amorphous GeSe2, reaction Se-Se + HCl → Se-Cl + H-Se of one molecule with one Se-Se bond, mean over 3 typical bonds / r²SCAN+rVV10 (remark: barely checked against measurements; a learned potential made the glass; probably about 0.2 eV too low, to judge by coupled cluster on molecules; many such bonds gave no path; at some sites the attacked bond doesn't fully break; at some sites the gap nearly closes, so one determinant may be unreliable) / transition state energy E_TS (referenced to the free gas and pristine glass) 1.40 eV / barrier to reaction from the molecule's energetically most favourable state beside the bond 1.79 eV
HfSiO₄ [I4₁/amd], Ti_Hf-Al_Si, charge +2, spin 3/2, about C1 symmetry, nucleus: O with 1 Al at 1.81 Å and 2 Hf at 2.20 to 2.37 Å, with the most spin / DD-PBE0 on HSE06 geometries / isotropic hyperfine interaction with the oxygen-17 nucleus -16.2 MHz / A_dip(¹⁷O) (A∥ = A_iso + 2A_dip) -42.8 MHz / ¹⁷O quadrupole coupling constant -14.9 MHz / net spin within the atom's Voronoi cell 0.865 electrons
NbSi₂ (niobium silicide) [P6₂22], unsupported (10-10) film with a thickness of 0.79 nm, made, [1-210] transport at 300 K, 11-atomic-layer slab with two Si-terminated surfaces, each cleaved 0.66 Å above the underlying Si layer / r2SCAN meta-GGA (remark: not checked against measurements) / Sharvin conductance per unit width 2.44 G₀/nm / ballistic electrical conductance divided by cross-section area 0.240 ×10¹⁵ S/m² / ballistic conductance per unit area normalised by its bulk value 0.671 / conductivity relative to bulk at the same constant relaxation time 0.466
MgO [Fm-3m], Tc on Mg's site, charge +1, spin 1, about D4h symmetry, nucleus: O with 6 Mg at 2.07 to 2.12 Å, 4.69 Å from the atom with the most spin, mean of 16 alike / PBEsol on HSE06 geometries / isotropic hyperfine interaction with the oxygen-17 nucleus -0.29 MHz / A_dip(¹⁷O) (A∥ = A_iso + 2A_dip) -0.18 MHz / ¹⁷O quadrupole coupling constant -0.11 MHz / net spin within the atom's Voronoi cell 0.001 electrons
Au at the coincidence interface of Cu(111) with N-terminated WC-type TaN(0001), one solute atom per 0.66 nm², matched at 4:3 surface cells, rotated by 30°, TaN strained by -0.6% and -0.6% / r2SCAN meta-GGA (remark: not checked against measurements; an idealized interface, with no sites tried inside the TaN; the fracture surfaces are metastable; the host has moments that may be an artifact) / E_seg^FS, solute from a bulk substitutional site in Cu to the Cu fracture surface (negative = binding) -0.63 eV
reaction SiH₂Cl₂* → SiHCl₂* + H* on Ni-terminated δ-Ni₂Si(100) (axes b < a < c) precovered with 13.4 Si per nm², supercell area of 1.05 nm² / harmonic transition-state theory on RPBE//rev-vdW-DF2 (remark: the surface itself rearranges; the reactant is unbound in this method, so this means little) / base-10 logarithm of the forward reaction rate constant in s⁻¹ at 200 °C 5.6 / base-10 logarithm of the forward reaction rate constant in s⁻¹ at 300 °C 6.8 / base-10 logarithm of the forward reaction rate constant in s⁻¹ at 400 °C 7.6
a-GaZnO (Ga:Zn = 2:1), Ga atom (bonded to 4 O at 1.82 to 1.85 Å), quenched sample no. 8, free of defects / LAK on r²SCAN geometries (remark: such values missed their lab check; a learned potential made the glass) / quadrupole interaction constant C_Q of the ⁷¹Ga nucleus -7.5 MHz
polar orthorhombic (Pca21) HfO₂ with Y on 6.25% of the cation sites and compensating vacancies on 1.56% of the O sites, (111) epitaxial film, biaxial strain of +1%, alloy modelled by one Hf₃₀Y₂O₆₃ SQS, spatially uniform switching via a tetragonal structure / HSE06 on r²SCAN+rVV10 geometries (remark: not checked against measurements; the tetragonal structure is distorted) / ferroelectric switching barrier 58.7 meV per formula unit
gaseous TaCl(OEt), name: chloro(ethoxo)tantalum / binary-encounter-Bethe (BEB) theory on G0W0 levels//ωB97X-D3(BJ) (remark: not checked against measurements; a ground state's spin is unsure; spin-contaminated) / peak electron-impact TICS 16.9 Å² / energy of the electron-impact ionisation cross-section maximum 68 eV
vapor-phase exchange reaction [Ti(N(CH₃)₂)4] + SiH₂Cl₂ → [TiH(N(CH₃)₂)3] + SiHCl₂N(CH₃)₂ / PW6B95-D3(BJ)//ωB97X-D3(BJ) (remark: not checked against measurements) / TS enthalpy at 298 K relative to separated reactants (singlet pathway, step 1 of 2) -14.3 kJ/mol
polar Pca2₁ phase of HfO₂ with 3.12 cat.% Sc and 3.12 cat.% V, mechanically free, single SQS configuration Hf₃₀ScVO₆₄, uniform polarization flip, spacer layers turn polar and polar layers turn into spacers / r2SCAN meta-GGA (remark: not checked against measurements) / energy difference between the reversed and initial states at fixed dopant positions -1.0 meV per formula unit / half of the polarisation reversal 2P_s along the c-axis 47.7 μC/cm²
theta-Al₂O₃, Mg_Al-Mg_Al, charge 0, spin 1, on the Al site with 6 O at a mean 1.93 Å and the Al site with 6 O at a mean 1.93 Å, about Ci symmetry, nucleus: Mg with 6 O at 1.96 to 2.13 Å, part of the defect, 2.13 Å from the atom with the most spin, mean of 2 alike / PBEsol on HSE06 geometries / net spin within the atom's Voronoi cell -0.003 electrons